Simulation summary

MnBeZn2O4 (space group I-42m), -0.8% uniaxial strain along [110]
functional: r2SCAN
remark: without LO-TO splitting
ω_max(Γ): 668 cm^-1

CsRbBr2 (space group R-3m)
functional: LDA
E_form: -2.0 eV per atom

cubic Ni₃SnN (space group Pm-3m), +1.5% biaxial strain in the (111) plane
functional: HISS
lowest optical phonon frequency at Γ (imaginary shown as negative): 67.76 cm^-1

rhombohedral CaBi₂HfO₆ (space group R3), -3.6% biaxial strain in the (0001) plane
functional: PBEsol
lowest optical phonon frequency at Γ (imaginary shown as negative): 88.43 cm^-1

orthorhombic MgCdAs₄ (space group P222₁), 2 + 2 superlattice
functional: PBEsol
E_form: -0.2 eV per atom

tetragonal MgSc₃Pd₂ (space group P4/mmm)
functional: HSE06
compression modulus: 79 GPa

monoclinic Pb₂Sn₂HgTe₅ (space group Cm)
functional: LAK
hole eff. mass (directional harmonic avg.): 0.180 m₀

tetragonal Pd₂PtAu (space group P4/mmm)
functional: EAM (force field)
remark: without LO-TO splitting
ω_max(Γ): 179 cm^-1

monoclinic CdInGaSe₂Te₂ (space group C2), at 4 GPa
functional: PBEsol
remark: doubtful
mean electronic dielectric constant ε_∞: 10.00
static refractive index n(0) averaged over directions: 3.163

LuScSi2O7 (space group C2)
functional: r2SCAN
aggregate shear-wave velocity V_S: 3.846 km s⁻¹
Θ_D (elastic): 558.7 K

trigonal Mg₂Pd₃Sb (space group P-3m1), +2.4% biaxial strain in the (0001) plane
functional: OFR2
N(E) within ~0.2 eV of E_F: 0.349 states/eV per atom
average in-plane normal stress (+ tensile, − compressive): 4.793 GPa

cubic TaPdCu₄ (space group F-43m)
functional: r2SCAN
N(E) within ~0.2 eV of E_F: 0.557 states/eV per atom
direction-averaged Drude plasma frequency: 4.023 eV
orientation-averaged ρλ product: 10.89 10⁻¹⁶ Ω m²

orthorhombic V₂Al (space group Cmcm), +3% biaxial strain in the (010) plane
functional: PBEsol
remark: without LO-TO splitting
ω_max(Γ): 381 cm^-1

rhombohedral Na₂TaBiO₆ (space group R3), -0.8% biaxial strain in the (0001) plane
functional: PET-OMat-S (machine-learned potential)
mean atomic volume: 13 Å³/atom

trigonal Cs₃ClI₂ (space group P-3m1)
functional: PBEsol
static ε_r: 6

rhombohedral BaB₂HfO₆ (space group R-3), +2% uniaxial strain along [11-20], other dimensions held
functional: M05-2X
theoretical VBM–CBM gap: 9.6 eV

hexagonal ZrAuAl (space group P6₃mc), on the lattice of ZrAuGa
functional: PBEsol
theoretical VBM–CBM gap: 0.0 eV

monoclinic NaLi₂Ta₃O₆ (space group Cm)
functional: HSE06
mean atomic volume: 10 Å³/atom

orthorhombic LuSeF (space group Cmcm)
functional: HSE06
theoretical VBM–CBM gap: 3.5 eV

monoclinic LaHgHfAs₃ (space group P2₁/m)
functional: r2SCAN
avg. distance from Hg to its 6 NNs: 2.962 Å

trigonal Ge₅S₂Se₆Te₂ (space group P3m1)
functional: r2SCAN+rVV10
N(E) within ~0.4 eV of E_F: 0.346 states/eV per atom

tetragonal TiCu₂Ge (space group P4/mmm)
functional: SevenNet-l3i5 (machine-learned potential)
remark: without LO-TO splitting
ω_max(Γ): 239 cm^-1

trigonal Cs₃RbNa₂As₂ (space group P3m1)
functional: PET-OMAD-S (machine-learned potential)
E_form: -0.3 eV per atom

trigonal Pt₂ZnGa₂ (space group P-3m1)
functional: r2SCAN
out-of-plane (c-axis) ρλ product: 14.48 10⁻¹⁶ Ω m²